First-principles data

compound  symmetry  theory  result
YRhIn  Pnma  r2SCAN  Im ε_inter at ħω = 0.5 eV 56; Im ε_inter at ħω = 0.75 eV 45; Im ε_inter at ħω = 1 eV 36; Im ε_inter at ħω = 1.25 eV 27; Im ε_inter at ħω = 1.5 eV 23; Im ε_inter at ħω = 2 eV 17
Ti2Ni2Ir2GaAl  P-4m2  r2SCAN  Im ε_inter at ħω = 0.5 eV 34; Im ε_inter at ħω = 0.75 eV 26; Im ε_inter at ħω = 1 eV 26; Im ε_inter at ħω = 1.25 eV 29; Im ε_inter at ħω = 1.5 eV 33; Im ε_inter at ħω = 2 eV 25
Sr2Mg5Ga3  P-4m2  r2SCAN  Im ε_inter at ħω = 3 eV 10; Im ε_inter at ħω = 5 eV 2.9
Ba2AgZn3Al4  P-4m2  r2SCAN  Im ε_inter at ħω = 3 eV 13; Im ε_inter at ħω = 5 eV 4.9
ZrPd2Au2  C2/m  r2SCAN  Im ε_inter at ħω = 0.5 eV 46; Im ε_inter at ħω = 0.75 eV 34; Im ε_inter at ħω = 1 eV 21; Im ε_inter at ħω = 1.25 eV 14; Im ε_inter at ħω = 1.5 eV 16; Im ε_inter at ħω = 2 eV 22
Au6Zn  P4/mmm  r2SCAN  Im ε_inter at ħω = 0.5 eV 75; Im ε_inter at ħω = 0.75 eV 60; Im ε_inter at ħω = 1 eV 37; Im ε_inter at ħω = 1.25 eV 34; Im ε_inter at ħω = 1.5 eV 17; Im ε_inter at ħω = 2 eV 7.1
Sr2GaSi2  C2/m  r2SCAN  Im ε_inter at ħω = 0.5 eV 36; Im ε_inter at ħω = 0.75 eV 27; Im ε_inter at ħω = 1 eV 17; Im ε_inter at ħω = 1.25 eV 11; Im ε_inter at ħω = 1.5 eV 9.5; Im ε_inter at ħω = 2 eV 12
ScMoAl2  Immm  r2SCAN  Im ε_inter at ħω = 0.5 eV 8.2; Im ε_inter at ħω = 0.75 eV 11; Im ε_inter at ħω = 1 eV 13; Im ε_inter at ħω = 1.25 eV 29; Im ε_inter at ħω = 1.5 eV 26; Im ε_inter at ħω = 2 eV 25
Pt3AuB  R-3m  r2SCAN  Im ε_inter at ħω = 0.5 eV 50; Im ε_inter at ħω = 0.75 eV 55; Im ε_inter at ħω = 1 eV 48; Im ε_inter at ħω = 1.25 eV 29; Im ε_inter at ħω = 1.5 eV 21; Im ε_inter at ħω = 2 eV 14
LaPd4Cu  P-6m2  r2SCAN  Im ε_inter at ħω = 0.5 eV 33; Im ε_inter at ħω = 0.75 eV 26; Im ε_inter at ħω = 1 eV 25; Im ε_inter at ħω = 1.25 eV 36; Im ε_inter at ħω = 1.5 eV 31; Im ε_inter at ħω = 2 eV 26
CaRu6P4  P-6m2  r2SCAN  Im ε_inter at ħω = 3 eV 17; Im ε_inter at ħω = 5 eV 9.3
Ca3CuAu6Ge4  Imm2  r2SCAN  Im ε_inter at ħω = 0.5 eV 46; Im ε_inter at ħω = 0.75 eV 41; Im ε_inter at ħω = 1 eV 28; Im ε_inter at ħω = 1.25 eV 27; Im ε_inter at ħω = 1.5 eV 24; Im ε_inter at ħω = 2 eV 19
Sr3Ga2Ge4  C2/m  r2SCAN  Im ε_inter at ħω = 3 eV 23; Im ε_inter at ħω = 5 eV 6.8
LaRu2B6  Immm  r2SCAN  Im ε_inter at ħω = 0.5 eV 44; Im ε_inter at ħω = 0.75 eV 36; Im ε_inter at ħω = 1 eV 34; Im ε_inter at ħω = 1.25 eV 26; Im ε_inter at ħω = 1.5 eV 22; Im ε_inter at ħω = 2 eV 22
Ta2NbRu  P4/mmm  r2SCAN  Im ε_inter at ħω = 3 eV 17; Im ε_inter at ħω = 5 eV 16
Y2IrP  Amm2  r2SCAN  Im ε_inter at ħω = 3 eV 15; Im ε_inter at ħω = 5 eV 8.5